First-principles data

Formula & Case & Functional & Remark & Initial-state Ga 1s binding energy relative to the average for gallium in the defect-free film [eV] & Defect-induced initial-state shift in the Ga 1s binding energy of the same atom [eV] \\
\hline
InGaZnO$_{4}$ in a low-density amorphous state at 4.75 g/cm³ & Ga atom (bonded to 4 O; 3.62 Å from the defect) at an O vacancy (charge +2; the missing O was bonded to 1 In, 1 Ga and 2 Zn; nearest metals Zn at 2.0 Å, Ga at 2.1 Å, Zn at 2.1 Å, In at 2.9 Å and Zn at 3.1 Å) & DFT (r2SCAN) & not checked against measurements; a learned potential made the glass; without the cell's charged background, about 0.2 eV higher per unit of positive charge; with the core hole its sign may differ & 0.69 & 0.82 \\